At the r²SCAN level, TaN2 (Pcca) shows a formation enthalpy of -0.26 eV atom⁻¹.
According to r²SCAN, PdV2O6 (C2/c) has a formation enthalpy of -2.05 eV atom⁻¹.
According to r2SCAN+rVV10, Pb3Bi2Te2Se4 (R-3m) has a formation enthalpy of -0.52 eV atom⁻¹.
At the r²SCAN level, LaIr (P6_3/mmc) shows a formation enthalpy of -0.80 eV atom⁻¹.
At the r²SCAN level, Zr5SiSb3 (P6_3/mcm) shows a formation enthalpy of -0.90 eV atom⁻¹.
At the r²SCAN level, SrInP (P4/nmm) shows a formation enthalpy of -0.88 eV atom⁻¹.
At the r²SCAN level, CeRuPN (P4/nmm) shows a formation enthalpy of -1.34 eV atom⁻¹.
According to r2SCAN+rVV10, Cd3Al2Se6 (R3) has a formation enthalpy of -0.83 eV atom⁻¹.
At the r²SCAN level, PtGe3 (Cmce) shows a formation enthalpy of -0.07 eV atom⁻¹.
According to r2SCAN+rVV10, CrTeCl (P3m1) has a formation enthalpy of -0.94 eV atom⁻¹.
At the r2SCAN+U level, Mg7SnGe8O24 (R3) (treated as non-magnetic) shows a formation enthalpy of -2.27 eV atom⁻¹.
According to r2SCAN+U, Fe15Ge8O36 (P-1) has a formation enthalpy of -1.75 eV atom⁻¹.